Simulation summary

OH-terminated m-HfO$_2$(-111) (terminal OH: 2.3 nm⁻², bridging OH: 2.3 nm⁻²), S atom (bonded to H and C, and to Hf of the surface; donating an H bond to O) of intact adsorbed HexSH, adsorbed at an areal density of 0.76/nm² by HSE06 ΔSCF on r²SCAN+rVV10 geometries (remark: its lab check passed, but had no case like this) → S 2p3/2 binding energy (referenced to the vacuum level of the adsorbate-free surface, calibrated to one measured line) 168.33 eV
clean TiN(100) slab, S atom (bonded to H and C, and to Ti of the surface) of intact adsorbed MeSH, adsorbed at an areal density of 0.86/nm² by r²SCAN ΔSCF on r²SCAN+rVV10 geometries (remark: its lab check passed, but had no case like this) → E$_B$(S 2p3/2) (E$_F$ = 0, calibrated to one experimental line) 164.39 eV
clean NiAl(110) slab, S atom (bonded to 2 Ni and 2 Al of the surface) of reacted COS (split into CO (on Ni) and S (on Al and Ni)), adsorbed at an areal density of 1.08/nm² by RPBE ΔSCF on r²SCAN+rVV10 geometries (remark: its lab check passed, but had no case like this; other products may be lower) → E$_B$(S 2p3/2) (E$_F$ = 0, calibrated to one experimental line) 161.53 eV
bare alpha-Al$_2$O$_3$ (0001), S atom (bonded to 2 C) of intact adsorbed thiophene, adsorbed at an areal density of 0.73/nm² by PBEsol ΔSCF on r²SCAN+rVV10 geometries (remark: its lab check passed, but had no case like this) → S 2p3/2 binding energy (referenced to the vacuum level of the adsorbate-free surface, calibrated to one measured line) 169.95 eV
zinc-blende ZnS(110), with one H2S for each top Zn, a third of them split into SH and H by r²SCAN ΔSCF on r²SCAN+rVV10 geometries (remark: its lab check passed, but had no case like this; the surface is metastable, as it has a lower form) → sulfur 2p3/2 ionisation energy (interior line, approx. 6 Å below the surface, relative to vacuum, calibrated against a single measured line) 166.37 eV
clean RuAl(110) slab, S atom (bonded to 2 Ru and Al of the surface) of reacted COS (split into CO (on Ru) and S (on Al and Ru)), adsorbed at an areal density of 1.00/nm² by r²SCAN ΔSCF on r²SCAN+rVV10 geometries (remark: its lab check passed, but had no case like this; other products may be lower) → E$_B$(S 2p3/2) (E$_F$ = 0, calibrated to one experimental line) 161.31 eV
clean Si-Co-Si trilayer-terminated CoSi$_2$(111), S atom (bonded to H and C, and to Co of the surface) of intact adsorbed BuSH, adsorbed at an areal density of 0.91/nm² by PBEsol ΔSCF on r²SCAN+rVV10 geometries (remark: its lab check passed, but had no case like this) → E$_B$(S 2p3/2) (E$_F$ = 0, calibrated to one experimental line) 163.54 eV
gaseous thiophene, S atom (bonded to 2 C), isolated molecule by HSE06 ΔSCF on r²SCAN+rVV10 geometries → S 2p3/2 XPS binding energy on the vacuum scale with single-line experimental calibration 169.86 eV, XPS chemical shift of S 2p3/2 vs. S bonded to 2 H in H$_2$S(g) -0.34 eV
adsorbate-free W(110), S atom (in CH3O2S; bonded to 2 O and C, and to W of the surface) of reacted MeSO3H (split into CH3O2S (on W) and OH (on W)), adsorbed at an areal density of 0.88/nm² by RPBE ΔSCF on r²SCAN+rVV10 geometries (remark: its lab check passed, but had no case like this; other products may be lower) → E$_B$(S 2p3/2) (E$_F$ = 0, calibrated to one experimental line) 166.33 eV
Ir(111) surface with a 1/4 ML (2×2) oxygen overlayer in fcc hollow sites, S atom (in F2S; bonded to 2 F, and to O and Ir of the surface) of reacted SF4 (split into F2OS (with O from the slab, on Ir) and 2 × F (on Ir)), adsorbed at an areal density of 0.98/nm² by RPBE ΔSCF on r²SCAN+rVV10 geometries (remark: its lab check passed, but had no case like this; other products may be lower) → E$_B$(S 2p3/2) (E$_F$ = 0, calibrated to one experimental line) 167.29 eV
adsorbate-free Ru(0001), S atom (in C6H5S; bonded to C, and to 2 Ru of the surface) of reacted PhSH (split into C6H5S (on Ru) and H (on Ru)), adsorbed at an areal density of 0.99/nm² by r²SCAN ΔSCF on r²SCAN+rVV10 geometries (remark: its lab check passed, but had no case like this; other products may be lower) → E$_B$(S 2p3/2) (E$_F$ = 0, calibrated to one experimental line) 162.40 eV
bare Mo(110), S atom (bonded to 4 Mo of the surface) of reacted COS (split into CO (on Mo) and S (on Mo)), coverage 0.89 per nm² by r²SCAN ΔSCF on r²SCAN+rVV10 geometries (remark: its lab check passed, but had no case like this; other products may be lower) → E$_B$(S 2p3/2) (E$_F$ = 0, calibrated to one experimental line) 161.61 eV
bare amorphous InGaZnO4, S atom (in C2H5S; bonded to C, and to 2 Zn of the surface) of reacted EtSH (split into C2H5S (on Zn) and H (on O)), coverage 0.86 per nm² by r²SCAN ΔSCF on r²SCAN+rVV10 geometries (remark: its lab check passed, but had no case like this; one small patch, and a learned potential made the glass; other products may be lower) → S 2p3/2 binding energy (referenced to the vacuum level of the adsorbate-free surface, calibrated to one measured line) 168.16 eV
bare Si(100), with buckled dimers (p(2×2)), S atom (bonded to H and C, and to Si of the surface) of intact adsorbed EtSH, coverage 0.85 per nm² by PBEsol ΔSCF on r²SCAN+rVV10 geometries (remark: its lab check passed, but had no case like this; at best metastable, as a reacted form is lower) → S 2p3/2 binding energy (referenced to the vacuum level of the adsorbate-free surface, calibrated to one measured line) 169.12 eV